| formula | space group | case | functional | remark | E_f [eV per atom] | experimental value |
|---|---|---|---|---|---|---|
| Al6 Ni1 Pt3 Ru2 | Cm | - | WC | doubtful: it includes the strain energy of another functional's geometry | -0.85 | - |
| IrSn4 | Ccce | - | PET-OMat-S (machine-learned potential) | - | -0.19 | - |
| rock-salt LiCl | Fm-3m | - | PBEsol | - | -1.89 | formation enthalpy = -408.6 kJ/mol (298 K) |
| cubic TiC | - | - | LDA | doubtful: it includes the strain energy of another functional's geometry | -0.91 | formation enthalpy = -184.1 kJ/mol (298.15 K, oxygen bomb calorimetry) |
| Y2Sc2InGa2N7 | Imm2 | - | PET-OMat-S (machine-learned potential) | - | -0.97 | - |
| ordered Hf0.5Ti0.5S2 | Pc | - | PBE | - | -1.29 | - |
| ordered InTe0.5Se0.5 | P6_3mc | sheet, 1 ML | PBEsol+D3 | - | -0.29 | - |
| HfZr2Se6 | P-31m | - | r2SCAN+rVV10 | doubtful: it includes the strain energy of another functional's geometry | -1.56 | - |
| Al1 As2 In3 N2 | P3m1 | - | PBE | - | 0.09 | - |
| Al3 In1 N6 Sc2 | P31m | - | LDA | doubtful: it includes the strain energy of another functional's geometry | -1.45 | - |
| Ge2 O8 Si1 Sn1 | P2 | - | RPBE | doubtful: it includes the strain energy of another functional's geometry | -1.53 | - |
| ordered Sb2Se1.5Te1.5 | Pm | sheet, 1 ML | MACE-MPA-0+D3(BJ) (machine-learned potential) | - | -0.10 | - |
| As3 Ga2 In4 P3 | P1 | - | r2SCAN | - | -0.39 | - |
| Al1 Ga2 In1 O6 | R3 | - | MACE-MPA-0 (machine-learned potential) | - | -2.19 | - |
| In1 Sb3 Se3 Te3 | Cm | - | r2SCAN+D4 | doubtful: it includes the strain energy of another functional's geometry | -0.25 | - |
| ZrSnSe4 | P2/m | sheet, 1 layer | LDA | doubtful: it includes the strain energy of another functional's geometry | -0.72 | - |